{"formula": "triclinic SiO2", "sg": "P1", "case": "-1% uniaxial deformation along [100]", "xc": "HSE06+BSE", "Eb^exc of the direct-exciton ground state [eV]": 1.615, "n_BSE(589 nm)": 1.496, "measured": "unstrained SiO2 (amorphous): refractive index 1.46 (infrared); unstrained SiO2 (α-quartz, P3121): exciton binding energy 0.6 eV (single crystal, approximate, absorption edge minus first exciton peak)"}
{"formula": "tetragonal ScBi2O4Cl", "sg": "P4/mmm", "xc": "PBEsol+SOC", "calculated lowest direct bandgap [eV]": 1.527}
{"formula": "trigonal ordered Hg0.25Cd0.75Se0.75Te0.25", "sg": "P3m1", "xc": "WC", "remark": "doubtful: it includes the strain energy of another functional's geometry", "formation energy from the elements [eV/atom]": -0.43}
{"formula": "Hf2MnNi2", "sg": "Immm", "xc": "r²SCAN", "optical reflectivity at a wavelength of 589 nm [%]": 55.16, "index of refraction n for 589 nm light": 3.240, "Im(ñ) at 589 nm": 3.305, "index of refraction n for 193 nm light": 1.325, "Im(ñ) at 193 nm": 1.982}
{"formula": "rhombohedral KBa2O6Br", "sg": "R-3", "xc": "GAM", "volume [Å^3/atom]": 15.9}
{"formula": "orthorhombic Ta3C2", "sg": "Cmcm", "xc": "GGA-PBEsol", "density of states within about 0.2 eV of the Fermi energy [states/eV per atom]": 0.386}
{"formula": "EuAg4Sn", "sg": "F-43m", "xc": "PET-OMat-S (machine-learned potential)", "GH [GPa]": 22.68, "E_VRH [GPa]": 60.68, "elastic stiffness coefficient c11 [GPa]": 85.24, "elastic stiffness coefficient c12 [GPa]": 50.83, "elastic stiffness coefficient c44 [GPa]": 27.30, "Poisson's ratio (Hill)": 0.338}
{"formula": "rhombohedral Mn12Si5", "sg": "R32", "xc": "BEEF-vdW", "density of states within about 0.4 eV of the Fermi energy [states/eV per atom]": 0.959, "near-EF spin polarization [%]": 4.73, "maximum atom-resolved spin moment [μ_B]": 1.830}
{"formula": "monoclinic ordered Mg0.5Zn0.25Cd0.25O", "sg": "C2/m", "xc": "GGA-PBEsol", "remark": "doubtful", "hole effective mass mh* harmonically averaged over directions [m_e]": 1.029}
{"formula": "trigonal Mg2BeCd3S6", "sg": "P3m1", "xc": "HSE", "volume [Å^3/atom]": 22.7}
{"formula": "rhombohedral CaSiF6", "sg": "R-3", "xc": "SCAN", "calculated lowest direct bandgap [eV]": 8.748}
{"formula": "triclinic Cu2ZnGeTe3Se", "sg": "P1", "case": "ordered P1 structure with 42% unlike-atom pairs", "xc": "r²SCAN", "total energy with respect to the Cm configuration with 50% unlike-atom pairs [meV/atom]": 2.347}
{"formula": "21H-SiC", "case": "-1% (0001) biaxial strain", "xc": "r2SCAN+D3(BJ)", "strain energy per atom [meV/atom]": 4.143, "average in-plane normal stress (+ tensile, − compressive) [GPa]": -6.615}
{"formula": "triclinic Zn3P2O8", "sg": "P-1", "case": "-2.25% uniaxial deformation along [010]", "xc": "GW (G₀W₀@r2SCAN)", "remark": "doubtful: the pseudopotential, basis or grid may have caused an error", "calculated band gap Eg [eV]": 6.12}
{"formula": "cubic Pd7Pb", "sg": "Fm-3m", "case": "at the lattice parameters of Ag7Pb", "xc": "DFT-LDA", "Poisson's ratio (Hill)": 0.379, "speed of sound (longitudinal, polycrystalline) [km s⁻¹]": 3.216, "polycrystalline transverse sound velocity [km s⁻¹]": 1.420, "elastic Debye temperature θD [K]": 184.9}
{"formula": "tetragonal HfV2In", "sg": "P4/mmm", "xc": "OFR2", "remark": "not the ground state; doubtful", "volume [Å^3/atom]": 16.8}
{"formula": "MoPdS4", "sg": "P21/c", "xc": "SevenNet-0 (machine-learned potential)", "bulk modulus [GPa]": 91}
{"formula": "trigonal BiSbSe2Te", "sg": "P3m1", "xc": "vdW-DF3-opt2", "electron band mass [m_e]": 0.19}
{"formula": "trigonal Au3Ag4Ni2In3", "sg": "P3m1", "xc": "r2SCAN+rVV10", "remark": "doubtful: it includes the strain energy of another functional's geometry", "formation energy from the elements [eV/atom]": 0.08}
{"formula": "rhombohedral ordered Hg0.75Zn0.25S0.25Te0.75", "sg": "R3m", "xc": "PET-OMat-S (machine-learned potential)", "elastic stiffness coefficient c44 [GPa]": 10.52, "Poisson's ratio (Hill)": 0.333, "speed of sound (longitudinal, polycrystalline) [km s⁻¹]": 2.854, "polycrystalline transverse sound velocity [km s⁻¹]": 1.429, "elastic Debye temperature θD [K]": 149.8}
{"formula": "tetragonal Co2Pt4AuCu", "sg": "P4mm", "case": "+1.5% (110) biaxial strain", "xc": "PET-OMat-S (machine-learned potential)", "strain energy per atom [meV/atom]": 3.727, "average in-plane normal stress (+ tensile, − compressive) [GPa]": 2.627}
{"formula": "orthorhombic BaTiO3", "case": "shear strain of +1.8% between the [001] and [010] directions", "xc": "GLLB-SC", "remark": "doubtful", "hole effective mass mh* harmonically averaged over directions [m_e]": 1.448}
{"formula": "triclinic ordered YIn0.75Ga0.25O3", "sg": "P-1", "xc": "HSE", "calculated band gap Eg [eV]": 4.41}
{"formula": "ramsdellite TiO2", "sg": "Pnma", "xc": "GW (G₀W₀@r2SCAN)", "calculated band gap Eg [eV]": 4.12, "measured": "TiO2 (phase not stated): band gap 3.03 eV (0 K, direct)"}